DFT results

Compound	Symmetry	System	Method	Remark	Result
WTiV2O8	Pm, monoclinic	+1.8% shear deformation between [010] and [001]	GGA-PBE	-	density of states within about 0.4 eV of the Fermi energy 0.389 states/eV per atom; spin polarization near the Fermi level 69.29 %; maximum site-projected spin moment 1.543 μB; E_strain 1.138 meV/atom; σ_shear 1.885 GPa
ferrous selenide	P63/mmc, hexagonal	non-spin-polarized	GGA-PBE	-	density of states within about 0.4 eV of the Fermi energy 1.121 states/eV per atom
LaRh3	R-3m, rhombohedral	-	GGA-PBE	-	density of states within about 0.4 eV of the Fermi energy 0.931 states/eV per atom
AuInSnO4	Pmc21, orthorhombic	-	GGA-PBEsol	doubtful	density of states within about 0.4 eV of the Fermi energy 0.072 states/eV per atom